First-principles data

1. trirutile Al2O6Te: r²SCAN ρ_calc 5.32 g cm⁻³, formation energy with respect to competing phases -128 meV atom⁻¹, cohesive energy (E_coh) 5.32 eV/atom